Calculated properties

| Compound | Symmetry | Case | Functional | Remark | Result | expt. |
|---|---|---|---|---|---|---|
| portlandite calcium dihydroxide | - | - | r2SCAN | - | formation energy -2.0 eV per atom | formation enthalpy -235.5 kcal/mol (CdI2 type, 298 K) |
| Be$_2$GaPN$_4$ | Pnma | - | HSE06 | - | complexity factor of the electrons in HSE06 1.1; electron mass in HSE06, in the lightest direction 0.29 mₑ; electron mass in HSE06, in the heaviest direction 0.72 mₑ; least vertical distance from the electrons' band to the next, near its edge, in HSE06 0.32 eV; assured complexity factor of the electrons in HSE06 1.1; assured density-of-states mass of the electrons in HSE06 0.44 mₑ | - |
| MnBrCl | Pmmn | - | r2SCAN+rVV10 | - | shear modulus 7 GPa; Young's modulus 18 GPa | - |
| magnesium gold niobium oxide (Mg$_2$Au$_3$NbO$_6$) | C2/m | - | the study of doping limits (r2SCAN, against HSE06's band edges) | - | p-type doping limit above the valence-band top -1.04 eV; n-type doping limit below the conduction-band bottom 1.42 eV | - |
| scandium monobismuthide | P6$_3$/mmc | (10-10) surface | RPBE | - | adsorption energy of N by RPBE 0.03 eV | - |
| cesium cadmium sulfide (Cs$_2$Cd$_6$S$_7$) | P-42$_1$m | - | r2SCAN+rVV10 | - | magnetic moment 0.0 μB per atom | - |
| Rb3CoSe3 | Cmce | - | r2SCAN+rVV10 | - | bulk modulus 20 GPa | - |
| LiAgAu$_2$Ti$_2$O$_6$ | C2/m | - | r2SCAN | - | bulk modulus 129 GPa | - |
| scandium zirconium copper arsenide (ScZrCu$_2$As$_3$) | P2$_1$/m | - | r2SCAN | - | volume 18 Å³ per atom | - |
| Cu$_3$Be$_3$AlSiTe$_8$ | P-4 | (110) surface | r2SCAN+rVV10 | - | surface energy 0.6 J/m² | - |
| Lu3AlO6 | Cmc21 | - | r2SCAN | - | shear modulus 77 GPa; Young's modulus 200 GPa | - |
| Mn9Al | P4/nmm | - | r2SCAN | - | formation energy 0.0 eV per atom | - |
| lithium lead oxide (Li$_2$PbO$_2$) | P-1 | - | HSEsol | - | theoretical least direct gap 2.77 eV; theoretical band gap with spin-orbit coupling 2.72 eV; density 6.39 g/cm³; energy above competing phases 48 meV/atom | - |
| sodium strontium thorium fluoride (Na$_3$Sr$_2$Th$_3$F$_{18}$) | I-43m | (310) surface | r2SCAN | perhaps lowered by a distortion | surface energy 0.7 J/m² | - |
| lanthanum cobalt aluminum oxide (La$_2$CoAlO$_6$) | R-3 | (01-15) surface, no spin | r2SCAN | may be polar | surface energy 1.8 J/m² | - |
| barium lutetium niobium oxide (Ba$_2$LuNbO$_6$) | Fm-3m | - | LDA | - | formation energy -3.5 eV per atom | - |